Calculations on a surface Al atom (bonded to 3 O, and to F of the adsorbate; 0.2 Å above the adsorbate-free surface's top heavy atom) beside intact adsorbed CH2F2 on bare alpha-Al2O3 (0001) (surface coverage 0.73 nm⁻²) with r²SCAN ΔSCF on r²SCAN+rVV10 geometries (remark: its lab check passed, but had no case like this) yield an Al 2p3/2 BE shift from the substrate signal of 0.27 eV, an initial-state component of the Al 2p3/2 binding energy shift with respect to the substrate line of -0.24 eV and a screening component of the substrate-referenced aluminum 2p3/2 binding-energy shift of 0.51 eV.

Calculations on a surface Al atom (bonded to F and 3 N; 1.8 Å below the adsorbate-free surface's top heavy atom; Al-F 1.66 Å, Al-N 1.88 to 1.91 Å) beside intact adsorbed Hf(NMe2)4 on partially F-terminated AlN(0001) (three F to every four top Al atoms) (surface coverage 1.00 nm⁻²) with PBEsol ΔSCF on r²SCAN+rVV10 geometries (remark: its lab check passed, but had no case like this; the slab has an unscreened polarization field; partly dissociated, with a bond stretched by over 18%; the slab's own field lowers the top's lines by roughly 0.55 eV against the substrate's; a bond of the surface opens) yield an Al 2p3/2 BE shift from the substrate signal of -0.40 eV.